Calculated properties

We ran DFT-HSE06 on a cobalt interstitial defect in alpha-alumina (R-3c, rhombohedral) (charge +2, spin 3/2, about Ci symmetry, nucleus: O with 4 Al at 1.90 to 2.09 Å and 1 Co at 1.98 Å, 1.98 Å from the atom with the most spin, mean of 2 alike) and found that its smallest-magnitude principal value of the ¹⁷O hyperfine tensor is -8.79 MHz, its principal component of A(¹⁷O) with the second-largest magnitude is -11.5 MHz, its oxygen-17 hyperfine interaction tensor eigenvalue farthest from zero is -21.4 MHz and its core-polarization contribution to the ¹⁷O isotropic hyperfine coupling constant is 2.94 MHz.